Computed values

Q: What does rev-vdW-DF2//r²SCAN+rVV10 give for the reaction SiH2Cl* → SiH2* + Cl* (decomposition of an adsorbed fragment; the group's Cl moves to a surface Si atom that is two bonds from its site, and its Si atom bonds to a surface Si atom that is bonded to its site) at neighbouring atoms of two dimers in one row (Si-SiH2Cl and Si-Cl) on clean Si(001)-(2×1) apart from the reaction site (surface supercell of 2.36 nm²) (remark: not checked against measurements; its electronic state is in doubt)?
A: The energy of the products relative to the reactants is -0.61 eV.